ZrCo2P2 (space group I4/mmm) | r²SCAN | E_f -0.93 eV/atom
NbHfSi2CGe3 (space group Cm) | HSE06 | E_f 0.12 eV/atom
ordered Zr1.5Ti0.5PTe2 (space group Pm) | optB88-vdW (remark: doubtful: it includes the strain energy of another functional's geometry) | E_f -1.09 eV/atom
cadmium selenide (space group R3m) | HSE06 (remark: doubtful: it includes the strain energy of another functional's geometry) | E_f -0.77 eV/atom; vs experiment: CdSe (P63mc): formation enthalpy -0.7068 eV/atom
NaBeAs (space group P-6m2) | HSE06 | E_f -0.47 eV/atom
Cs2FBr (space group R-3m) | SevenNet-l3i5 (machine-learned potential) | E_f -2.25 eV/atom
GaCe3N (space group Pm-3m) | HSE06 (remark: doubtful) | E_f -1.37 eV/atom
Mg2PbO4 (space group Fd-3m) | HSE06 | E_f -1.94 eV/atom
BiYK2SeS3 (space group Pm) | r²SCAN | E_f -1.55 eV/atom
AgRhSnS4 (space group Imma) | PBEsol | E_f -0.50 eV/atom
ordered TiS2Br1.5Cl0.5 (space group P1) | LDA | E_f -1.42 eV/atom
ZnSrBa2 (space group P4mm) | HSE06 | E_f -0.06 eV/atom
MgSi2O5 (space group Cmcm) | LDA (remark: doubtful: it includes the strain energy of another functional's geometry) | E_f -3.03 eV/atom
ordered CsSr0.5Ca0.5H3 (space group Fm-3m) | HSE06 | E_f -0.42 eV/atom
V2TaCN2 (space group Cm) | PBEsol | E_f -0.94 eV/atom
ordered Rb0.5K0.5Sr0.75Ca0.25Sb (space group Fmm2) | vdW-DF-cx (remark: doubtful: it includes the strain energy of another functional's geometry) | E_f -0.80 eV/atom
Al2CuSi (space group P63/mmc) | r²SCAN | E_f 0.22 eV/atom
ZnRhHfSc (space group P4mm) | PET-OMAD-S (machine-learned potential) | E_f -0.62 eV/atom
ZrCdK2O4 (space group I-4) | r2SCAN+D3(BJ)-ATM | E_f -2.28 eV/atom
TiVSi (space group P4/nmm) | LDA | E_f -0.72 eV/atom
Cu4PtTa (space group F-43m) | PBEsol | E_f -0.19 eV/atom
Zn5MoSc2 (space group I4mm) | HSE06 (remark: doubtful: it includes the strain energy of another functional's geometry) | E_f -0.11 eV/atom
CuAu-ordered copper gallium telluride | r²SCAN | E_f -0.34 eV/atom; vs experiment: CuGaTe2 (I-42d): formation enthalpy -168.2 kJ/mol
HgAg2SiS2Te2 (space group Fmm2) | HSE06 | E_f -0.29 eV/atom